Simulation summary

Formula; Case; Theory; Remark; Result
gallium(III) nitride; magnesium atom occupying a gallium lattice site adjacent to beryllium in an interstitial position, charge +1, atom: Mg with 4 N at 1.95 to 2.11 Å and 1 Be at 2.26 Å, part of the defect; r2SCAN ΔSCF; "such values missed their lab check, which had only other elements; the frozen core may make Mg's shifts 10 to 20% too large"; "Mg 2p XPS chemical shift vs. Mg on the Ga site (q = -1) 1.29 eV; Mg 2p BE shift due to initial-state effects, relative to the Mg-on-Ga defect at q = -1 1.33 eV; final-state contribution to the Mg 2p core-level shift relative to Mg on the Ga site in charge state -1 -0.04 eV"
monoclinic gallium(III) oxide; magnesium atom occupying a gallium lattice site adjacent to a silicon atom occupying a gallium lattice site, charge 0, on the Ga site with 6 O at 1.94 to 2.07 Å and the Ga site with 4 O at 1.84 to 1.87 Å, atom: Mg with 6 O at 2.00 to 2.12 Å, part of the defect; HSE06 ΔSCF on r2SCAN geometries; "such values missed their lab check, which had only other elements; the frozen core may make Mg's shifts 10 to 20% too large"; Mg 2p XPS chemical shift vs. Mg on the Ga site (q = -1) 0.55 eV